DFT results

Sn6V6Tm [P6/mmm]
functional: r2SCAN
plasma frequency: 1.92 eV
rms Fermi velocity: 3.11 ×10⁵ m/s
resistivity times mean free path: 44.7 ×10⁻¹⁶ Ω m²
lowest plasma frequency: 1.73 eV
highest plasma frequency: 2.01 eV
resistivity times mean free path along best axis: 42.1 ×10⁻¹⁶ Ω m²

Sn3IrLa3Ge2 [P-62m]
functional: r2SCAN
plasma frequency: 2.95 eV
rms Fermi velocity: 3.88 ×10⁵ m/s
resistivity times mean free path: 24.7 ×10⁻¹⁶ Ω m²
lowest plasma frequency: 2.12 eV
highest plasma frequency: 3.29 eV
resistivity times mean free path along best axis: 22.1 ×10⁻¹⁶ Ω m²

Fe2HfSi2 [Pbcm]
functional: r2SCAN
plasma frequency: 1.63 eV
rms Fermi velocity: 1.63 ×10⁵ m/s
resistivity times mean free path: 32.2 ×10⁻¹⁶ Ω m²
lowest plasma frequency: 1.35 eV
highest plasma frequency: 1.80 eV
resistivity times mean free path along best axis: 26.1 ×10⁻¹⁶ Ω m²

MgSc3O [Cm]
functional: r2SCAN
plasma frequency: 1.78 eV
rms Fermi velocity: 1.81 ×10⁵ m/s
resistivity times mean free path: 29.9 ×10⁻¹⁶ Ω m²
lowest plasma frequency: 1.46 eV
highest plasma frequency: 2.16 eV
resistivity times mean free path along best axis: 21.4 ×10⁻¹⁶ Ω m²

GaV3N [Pm-3m]
functional: r2SCAN
plasma frequency: 2.30 eV
rms Fermi velocity: 1.84 ×10⁵ m/s
resistivity times mean free path: 18.8 ×10⁻¹⁶ Ω m²

Nb2Te3 [P21/m]
functional: r2SCAN
plasma frequency: 1.51 eV
rms Fermi velocity: 2.33 ×10⁵ m/s
resistivity times mean free path: 56.0 ×10⁻¹⁶ Ω m²
lowest plasma frequency: 1.01 eV
highest plasma frequency: 1.92 eV
resistivity times mean free path along best axis: 36.7 ×10⁻¹⁶ Ω m²

Li3Mg2PdO6 [C2/m]
functional: r2SCAN
plasma frequency: 1.37 eV
rms Fermi velocity: 1.47 ×10⁵ m/s
resistivity times mean free path: 40.0 ×10⁻¹⁶ Ω m²
lowest plasma frequency: 1.21 eV
highest plasma frequency: 1.48 eV
resistivity times mean free path along best axis: 35.2 ×10⁻¹⁶ Ω m²

Al3ZnRh4 [I4/mmm]
functional: r2SCAN
plasma frequency: 4.86 eV
rms Fermi velocity: 8.00 ×10⁵ m/s
resistivity times mean free path: 19.8 ×10⁻¹⁶ Ω m²
lowest plasma frequency: 4.69 eV
highest plasma frequency: 4.94 eV
resistivity times mean free path along best axis: 19.3 ×10⁻¹⁶ Ω m²